We ran r2SCAN+rVV10 on pyrrole adsorbed on bare monoclinic ZrO2(-111) (molecularly adsorbed at 0.75 per nm²) and found that its shortest bond from adsorbate C to surface Zr is 2.98 Å, its shortest hydrogen bond (N-H···O, from the adsorbate's H to the acceptor) is 1.76 Å, its largest change in N-H bond length on adsorption is 0.030 Å, its largest change in C-C bond length on adsorption is 0.015 Å and its largest change in C-N bond length on adsorption is -0.012 Å.